When Y substituting for Ca in CsCaCl3 (space group Cmmm) (under -1.5% of biaxial strain in the (110) plane (on the ordered crystal's own axes), 16.7% Y) is calculated with DFT (PBE), the a-axis length is 7.613 Å, the b is 7.827 Å, the cell length c is 5.383 Å, the average of the 6 shortest interatomic distances from the doping site is 2.702 Å and the change in average atomic volume is 0.106 %.
When the (100) surface of Sr4As2O (space group I4/mmm) (9.7 Å film) is calculated with DFT (PBE), the average nearest-neighbor distance is 2.747 Å, the slab thickness between the outermost nuclei is 7.857 Å and the minimum nearest-neighbour distance is 2.436 Å.
When C substituting for N (next to 3 Ti and 3 W) in Ti2TaWN4 (space group P3m1) (1 in 16) is calculated with DFT (PBEsol), the N(E) within ~0.4 eV of E$_F$ is 0.419 states/eV per atom.
We ran PBE0@PBE on a (11-20)-oriented trigonal AlGaN$_2$ surface (space group P3m1) (6.3 Å slab) and found that its theoretical bandgap energy is 4.26 eV.
We ran DFT (PBE) on trigonal GaAlNAs (space group P3m1) and found that its V/N is 17.1 Å^3/atom.
We ran DFT (PBE) on a (0 0 1)-oriented tetragonal germanium oxide surface (space group P4$_3$2$_1$2) (7.3 Å slab) and found that its EA is 6.10 eV.
We ran DFT (r2SCAN) on a neutral vacancy on the Mo sublattice in γ-molybdenum monocarbide (space group P-6m2) (Mo-rich limit, 36-atom supercell) and found that its defect formation energy is 6.05 eV.
When a neutral vacancy on the In sublattice in cubic LiIn (space group Pm-3m) (In-rich limit, 32-atom supercell) is calculated with SCAN (remark: doubtful: it includes the strain energy of another functional's geometry), the defect formation energy is 1.01 eV.
We ran SevenNet-0 (machine-learned potential) on orthorhombic LaY$_2$NbO$_7$ (space group Cmcm) and found that its V/N is 14.0 Å^3/atom.
When the (11-20) surface of gray As (space group R-3m) (13.3 Å film) is calculated with DFT (PBE), the electron work function is 4.77 eV. When As (R-3m) is measured, the work function is 3.75 eV (flagged relatively uncertain, photoemission).
We ran DFT (PBE) on a (1 0 0)-oriented orthorhombic Ga$_2$Al$_3$AsSb$_4$ surface (space group Imm2) (8.7 Å slab) and found that its γ$_{surf}$ is 0.51 J/m^2.
We ran r2SCAN+rVV10 on a two-dimensional structure of orthorhombic PbSn$_3$O$_4$ (space group Amm2) (2 layers thick) (remark: doubtful) and found that its EA is 3.97 eV.
We ran DFT (LDA) on a (1 0 1)-oriented B2 nickel monoaluminide surface (12.2 Å slab) and found that its γ$_{surf}$ is 2.05 J/m^2.
When the (0001) surface of HfZr3 (space group P63/mmc) (7.6 Å film) is calculated with DFT (PBEsol), the average nearest-neighbor distance is 3.055 Å, the slab thickness between the outermost nuclei is 4.912 Å and the minimum nearest-neighbour distance is 3.046 Å.
When monoclinic Ge$_2$SiN$_4$ (space group P2$_1$/m) is calculated with DFT (PBE), the a-axis length is 7.938 Å, the b is 3.045 Å and the cell length c is 7.970 Å.
We ran DFT (PBEsol) on a (0001)-oriented alpha-quartz-type beryllium difluoride surface (10.4 Å slab) and found that its γ$_{surf}$ is 0.88 J/m^2.